DFT results

r²SCAN+rVV10 predicts that an O atom (bonded to 2 H, and to Zr of the surface; donating an H bond to O) of intact adsorbed H2O on hydroxylated m-ZrO2(-111) slab with 4.5 bridge-bonded OH per nm² of surface (coverage 0.75 per nm²) (remark: a bond of the surface opens) has an O-H bond length (min) of 0.96 Å, a maximum O–H bond length of 1.04 Å, a bond length between adsorbate O and surface Zr of 2.26 Å, a r(H···O) as hydrogen-bond donor of 1.48 Å and a Δz above the uppermost heavy atom of the adsorbate-free surface of 0.9 Å.
r²SCAN+rVV10 gives a surface O atom (bonded to 2 H and Hf; donating an H bond to O; 0.1 Å below the adsorbate-free surface's top heavy atom) beside reacted SiMeCl3 (split into CH3Cl2Si (on O) and Cl (on Hf)) on amorphous HfO2 with 6.7 OH per nm² (coverage 0.84 per nm²) (remark: one small patch, and a learned potential made the glass; other products may be lower) an O-H bond length (min) of 0.96 Å, a maximum O–H bond length of 1.00 Å, a bond distance R(O–Hf) of 2.27 Å and a r(H···O) as hydrogen-bond donor of 1.66 Å.